r2SCAN-D4//ωB97X-D3(BJ) run on reactant complex of the gas-phase abstraction Ru(chd)(CO)3 + NH2 → Ru(cyclo[CH2CHCHCHCHCH])(CO)3 + NH3, doublet; chd: 1,3-cyclohexadiene (remark: not checked against measurements) finished: enthalpy at 298 K relative to the separated reactants = -5.1 kJ/mol
PBE0-D3(BJ)//ωB97X-D3(BJ) run on entrance-channel complex of the gas-phase InCl3 + Al(C2H5)3 → In(C2H5)Cl2 + Al(C2H5)2Cl exchange reaction, calculated as a singlet (remark: not checked against measurements) finished: enthalpy at 298 K relative to the separated reactants = -59.6 kJ/mol
PBE0-D3(BJ)//ωB97X-D3(BJ) (ωB97X-V for some structures) run on encounter complex of Ni(CO)3 and CH3CH2I en route to the oxidative-addition product Ni(C2H5)I(CO)3 in the gas phase, calculated as a singlet (remark: not checked against measurements) finished: enthalpy at 298 K relative to the separated reactants = -48.9 kJ/mol
PBE0-D3(BJ)//ωB97X-D3(BJ) run on product complex of the vapor-phase ligand redistribution WO2Cl2 + Zn(C2H5)2 → WO2(C2H5)Cl + Zn(C2H5)Cl, calculated as a singlet (remark: not checked against measurements) finished: enthalpy at 298 K relative to the separated reactants = -111.2 kJ/mol
PW6B95-D3(BJ)//ωB97X-D3(BJ) run on reactant complex of the gas-phase reaction HfCp2Cl2 + Si(OH)(NH2)3 → Hf(OSi(NH2)3)Cp2Cl + HCl, singlet; second reactant: a molecular model of a silanol on nitride; surface modeled: silicon nitride (remark: not checked against measurements) finished: enthalpy at 298 K relative to the separated reactants = -35.7 kJ/mol
PW6B95-D3(BJ)//ωB97X-D3(BJ) run on product complex of the gas-phase ligand exchange Ni(CH2CHCH2)Cp + AlH3 → NiH(CH2CHCH2) + AlH2Cp, calculated as a singlet (remark: not checked against measurements) finished: enthalpy at 298 K relative to the separated reactants = -113.7 kJ/mol
r2SCAN-D4//ωB97X-D3(BJ) run on intermediate of the gas-phase silylation Rh(C2H4)2Cp + SiH4 → Rh(C2H4)2(SiH3) + CpH, singlet state, reacting bonds present: old Rh–C and new Rh–Si only (remark: not checked against measurements) finished: enthalpy at 298 K relative to the separated reactants = 67.8 kJ/mol
ωB97M-V//ωB97X-D3(BJ) run on product complex of the gas-phase protolysis Ru(EtCp)(dmpd) + N2H4 → Ru(NH2NH)(dmpd) + EtCpH, singlet; EtCpH: 1-ethylcyclopentadiene, dmpd: 2,4-dimethylpentadienyl (remark: not checked against measurements) finished: enthalpy at 298 K relative to the separated reactants = 97.7 kJ/mol